r²SCAN predicts that interstitial O diffusion in NbB2 (#191) (highest-energy transition state of (001) in-plane migration, O neighboring 1 B) (remark: the real crystal is probably full of vacancies, unlike this ideal one) has a vibrational energy ħω of O in the fixed host (lower of two modes across the path) of 80 meV and a vibrational energy ħω of O in the fixed host (higher of two modes across the path) of 99 meV.
DD-r2SCAN gives the B_Ga-Va_N complex in GaN (total magnetic moment 1 μB for q = +2 and 0 μB for q = +1, metastable configuration at q = +1) (remark: one charge is never the lowest (negative U); such values missed their lab check) a relaxation energy (charge +2, from the geometry of charge +1) of 0.96 eV, a Huang Rhys factor (charge +2, from the geometry of charge +1) of 40, an effective phonon energy (charge +2, along the +2/+1 configuration coordinate) of 21 meV, a relaxation energy (charge +1, from the geometry of charge +2) of 1.05 eV, a Huang Rhys factor (charge +1, from the geometry of charge +2) of 38 and an effective phonon energy (charge +1, along the +2/+1 configuration coordinate) of 25 meV.